DFT results

[r2SCAN+rVV10 and r2SCAN] C6H10N4O8S2Zn (No. 2): electron polaron coupling constant α = 8.88, ⟨ħω_LO⟩ = 52 meV
[r2SCAN] Sr4Al6O12Te (No. 217): electron polaron coupling constant α = 2.91, polaronic binding energy of a conduction electron = 114 meV, polaron mass for electrons = 0.69 m_e, valence-band Fröhlich constant = 14.2, ⟨ħω_LO⟩ = 37 meV
[r2SCAN] La2AgGaS5 (No. 36): electron polaron coupling constant α = 1.61, polaronic binding energy of a conduction electron = 51 meV, polaron mass for electrons = 0.87 m_e, ⟨ħω_LO⟩ = 31 meV
[r2SCAN] CaBi2PdO6 (No. 146): electron polaron coupling constant α = 2.43, polaronic binding energy of a conduction electron = 102 meV, polaron mass for electrons = 1.7 m_e, valence-band Fröhlich constant = 3.28, E_bind of the hole polaron = 138 meV, polaron-renormalized hole effective mass = 3.9 m_e
[r2SCAN+rVV10 and r2SCAN] Ag2Al2Te3S (No. 5): electron polaron coupling constant α = 0.304, polaronic binding energy of a conduction electron = 9.6 meV, polaron mass for electrons = 0.19 m_e, valence-band Fröhlich constant = 0.501, E_bind of the hole polaron = 16 meV, polaron-renormalized hole effective mass = 0.43 m_e
[r2SCAN] Na5Er4Si4O16F (No. 82): electron polaron coupling constant α = 2.80, polaronic binding energy of a conduction electron = 167 meV, polaron mass for electrons = 0.88 m_e, valence-band Fröhlich constant = 10.4, ⟨ħω_LO⟩ = 58 meV
[r2SCAN] olivine-type NaTmGeO4: electron polaron coupling constant α = 2.01, polaronic binding energy of a conduction electron = 131 meV, polaron mass for electrons = 0.63 m_e, valence-band Fröhlich constant = 6.24, ⟨ħω_LO⟩ = 64 meV
[r2SCAN+rVV10 and r2SCAN] TaS4 (No. 15): electron polaron coupling constant α = 0.153, polaronic binding energy of a conduction electron = 4.5 meV, polaron mass for electrons = 0.61 m_e, ⟨ħω_LO⟩ = 29 meV